DFT results

diffusion Monte Carlo on cohesion (with LDA's fixed nodes) run on SbSiTe3 (space group R-3, rhombohedral) finished: cohesive energy by diffusion Monte Carlo = 3.02 eV per atom